Simulation summary

| compound | symmetry | system | lab value | theory | remark | surface energy γ [J m-2] |
|---|---|---|---|---|---|---|
| monoclinic ordered In$_{0.75}$Ga$_{0.25}$N | #8 | (010) slab, 8.7 Å thin film | - | r2SCAN | doubtful: it includes the strain energy of another functional's geometry | 1.5 |
| wurtzite InP | #186 | (10$\bar{1}$0) slab, 3.6 Å thin film | InP (F-43m): surface energy 0.86 J/m² ((110) face, fracture surface energy) | PBE+D3(BJ) | doubtful: it includes the strain energy of another functional's geometry | 0.6 |
| CoAl2 | P-3m1 | (11-20) surface, 6.9 Å film | - | EAM (force field) | - | 1.3 |
| rhombohedral HfBaCCl | #160 | (11$\bar{2}$0) slab, 5.4 Å thin film | - | PBE | - | 0.5 |
| trigonal HgTe | #154 | (10$\bar{1}$0) slab, 6.8 Å thin film | - | PBE | - | 0.2 |
| hexagonal MgCaSi | #187 | (11$\bar{2}$0) slab, 6.9 Å thin film | - | PET-MAD-S 1.6 (machine-learned potential) | - | 1.1 |
| C54-TiSi$_2$ | - | (100) slab, 4.8 Å thin film | - | PBEsol | - | 2.2 |
| chalcopyrite GaCuSe$_2$ | #122 | (110) slab, 5.9 Å thin film | - | PBE+D3(BJ) | doubtful: it includes the strain energy of another functional's geometry | 0.6 |